Computed values

Mg3IrAl3Si2 in P-62m
functional: DFT-r2SCAN
C11: 139 GPa
C12: 66.8 GPa
C13: 74.9 GPa
C33: 139 GPa
C44: 50.2 GPa

LaNiZnGe2 in P4/nmm, #129
functional: DFT-r2SCAN
C11: 178 GPa
C12: 47.9 GPa
C13: 73.4 GPa
C33: 153 GPa
C44: 67.8 GPa
C66: 47.0 GPa

Mg10FeO11 in P-1
functional: r2SCAN+U
C44: 140 GPa
C55: 125 GPa
C66: 122 GPa
C14: -6.2 GPa
C15: -16.1 GPa
C16: -11.7 GPa

Nb4AuAl in Cmmm
functional: DFT-r2SCAN
C44: 66.0 GPa
C55: 58.4 GPa
C66: 73.9 GPa